DFT results

lithium tungstate-IV was studied in r2SCAN meta-GGA, where its bulk modulus B equals 79 GPa.
Within r2SCAN meta-GGA, the (131) surface of Mo5B6 in Cmmm is found to have an electron work function of 4.78 eV.
The (301) surface of Co8Fe in I4/mmm, No. 139 was studied in r2SCAN meta-GGA, where its electron work function equals 4.88 eV.
Al2PN in R-3m, No. 166 was studied in r2SCAN meta-GGA, where its volume per atom equals 15.7 Å3/atom.
Within r2SCAN meta-GGA, Mg2KCs2F7 in I4/mmm, No. 139 is found to have a ρ of 4.22 g/cm^3, an energy relative to competing phases of 8 meV atom⁻¹ and a cohesive energy of the solid of 4.41 eV/atom.
Within r²SCAN+rVV10, LuSb3O9 in P21/m, No. 11 is found to have a ρ of 7.31 g/cm^3, an energy relative to competing phases of -10 meV atom⁻¹ and a cohesive energy of the solid of 4.97 eV/atom.
Within HSE06 hybrid DFT, SrGeSe2 in Cc, No. 9 is found to have a computed Eg of 2.09 eV.
Within optB86b-vdW, Bi2Ge3Se6 in R3m is found to have a formation energy per atom of -0.27 eV/atom.
ScLiSe2 in R-3m, No. 166 was studied in r2SCAN meta-GGA, where its bulk modulus B equals 49 GPa.
TiNb2C3 in C2/c (double counting: fixed, bands: pbesol, kelvin: 600) was studied in PBEsol+DMFT at 600 K with a fixed double counting, paramagnetic, where its computed paramagnetic-phase band gap from dynamical mean-field theory equals 0.0 eV, its DMFT mass renormalization equals 1.07, its DMFT Sommerfeld coefficient Cel/T per formula unit equals 5.1 mJ/(mol K²), its long-time local moment from DMFT equals 0.08 Bohr magnetons and its equal-time local moment from DMFT equals 1.65 Bohr magnetons.
The (110) surface of chalcopyrite-type zinc silicon phosphide was studied in r2SCAN meta-GGA, where its γ_surf equals 0.97 J m-2.
Within r2SCAN meta-GGA, the (100) surface of FeMo6Ta5 in Immm, No. 71 is found to have an electron work function of 4.64 eV.
Bi5Ti3K in P6/mmm, No. 191 was studied in r²SCAN+rVV10, where its magnetization M equals 0.00 μB/atom.
Zn2CdMg2Te5 in I-4m2, No. 119 was studied in HSE06 hybrid DFT, where its computed minimum direct band gap equals 2.33 eV.
Within HSE06 hybrid DFT, double perovskite calcium orthotellurate is found to have a computed minimum direct band gap of 5.83 eV.
Co4K10O9 in P1, No. 1 was studied in HSE06 hybrid DFT, where its computed minimum direct band gap equals 2.96 eV.